Calculated properties

compound  symmetry  case  functional  remark  result
hydroxylated hexagonal La2O3(0001) at a coverage of 10.0 OH per nm²  -  band of the O-H stretch of weakly hydrogen-bonded OH bonded to three La (the lower in wavenumber of 2 such; one mode per cell) at the reacting site before the step O-H* + HfCl4 → O-HfCl3* + HCl, 1.2 nm² cell  PBEsol  not checked against measurements; one of several forms of this termination; rough, from few k-points  sum of the two in-plane components of the infrared intensity per cell 60 km/mol
palladium (Pd)  Fm-3m  fluorine interstitial (F_{i}), most stable site, F next to 4 Pd, F taken from HF with release of H2  PBEsol on rescaled r2SCAN geometries  not checked against measurements; run without spin, though r2SCAN would give the crystal moments  energy of solution ΔE_sol (ZPE not included) 4.50 eV; zero-point-corrected dissolution energy (zero-point term from r²SCAN) 4.45 eV
TiAl3  I4/mmm  Rh migration by the vacancy mechanism, starting from Rh on Al's site and a vacancy of Al, whose lowest pair has Rh moved to Ti's site  r²SCAN  -  QTAIM (Bader) net atomic charge of Rh at the saddle point -1.76 e; transition-state rhodium magnetic moment 0 μ_B; defect relaxation volume in the saddle-point configuration -6.6 Å³; shortest Rh–Al separation in the transition-state geometry 2.57 Å; shortest Rh–Ti separation in the transition-state geometry 2.58 Å
[Au(C2H3N3)2]+ in water  -  linear, singlet, ligand bound by 2 ring N, protonated at ring N ×2; ligand, in any protonation state: 1,2,4-triazole  B3LYP-D4/C-PCM with no outer waters  -  internuclear distance between the most positively charged H and the N bonded to it 1.021 Å; zero-point energy correction 326.9 kJ mol⁻¹; coordination number of Au 2